r2SCAN+rVV10 gives Ga₂Se₂Te₂Zn in C2, monoclinic a heat of formation of -0.58 eV per atom.
Boltzmann equation in PET-MAD, on a structure that the potential relaxed and DFT didn't gives Na₄O₅W in P4₁, tetragonal (temperature: 300) a Tr(κ_L)/3 at 300 K (BTE, ML interatomic potential) of 2.31 W/m·K, a MLIP-BTE lattice thermal conductivity κ_L in the best-conducting direction at 300 K of 2.75 W/m·K, a MLIP-BTE phonon thermal conductivity at 300 K, minimised over all directions of 2.08 W/m·K, a lattice thermal conductivity anisotropy ratio κ_max/κ_min at 300 K (BTE, machine-learned potential) of 1.32, an isotopically pure mean κ_L at 300 K (MLIP, BTE) of 2.31 W/m·K and an average phonon broadening relative to mode frequency at 300 K from the BTE with a machine-learning force field of 3.12 %.
r2SCAN+rVV10 gives Ba₆HfS₆Te₄ in P3̄, trigonal a bulk modulus of 30 GPa.
GGA-PBEsol gives α-aluminium trifluoride (temperature: 300) a c-axis lattice thermal conductivity at 300 K (BTE, PBEsol) of 19.73 W/m·K. Measurements on AlF3 (phase not stated) find a thermal conductivity of 0.31 W/(m K) (cross-plane, 0.194-0.544 um film on sapphire).
r²SCAN gives a (001)-oriented Ca₂H₂Te surface in I4/mmm, tetragonal a γ_surf of 0.57 J/m^2.
AMSET (on r2SCAN's bands) gives CaTeO₄ (calcium tellurate) in Pbcn, orthorhombic a photodiode electron mobility μ_n of 36.8 cm2/V·s and a hole drift mobility in the photodiode of 1.5 cm2/V·s.
r²SCAN predicts that ordered Sn₁.₇₅Si₀.₂₅O in C2, monoclinic has a mass density of 5.07 g cm⁻³ and a crystal binding energy relative to isolated atoms of 4.33 eV per atom.
r²SCAN gives AlCa₃N in Pm3̄m, cubic a net magnetization of 0.00 μB per atom.
HSE06+D3 gives Ga₂P₄SnZn in I4̄, tetragonal a calculated band gap of 1.91 eV.
Boltzmann equation in PET-MAD, on a structure that the potential relaxed and DFT didn't gives VSbO4 in Pca21 (temperature: 300) a proportion of lattice thermal conductivity due to interband phonon tunnelling at 300 K (Boltzmann transport, machine-learned interatomic potential) of 31.66 %, a relative contribution of four-phonon processes to the scattering of heat-carrying modes at 300 K, from the Boltzmann transport equation with a machine-learned potential of 12.9 %, a mean free path above which phonons carry half of the heat at 300 K (Boltzmann transport, machine-learned potential) of 7.4 nm, a MLIP lattice thermal conductivity in the a direction at 300 K from the phonon BTE of 1.13 W/m·K, a MLIP-based phonon thermal conductivity in the b direction at 300 K from Boltzmann transport theory of 1.37 W/m·K and a MLIP-based BTE lattice thermal conductivity along c at 300 K of 1.14 W/m·K.
G0W0 from r2SCAN, with spin-orbit coupling where it matters, at 300 K predicts that ScSe₃Si in P3̄1m, trigonal (start: r²SCAN, carriers: holes) has a p-type DOS effective mass m_d* at the G₀W₀ level of 4.27 m₀.
r2SCAN+rVV10 gives Pt₂Se₂SiSn in R3, rhombohedral a bulk modulus of 135 GPa.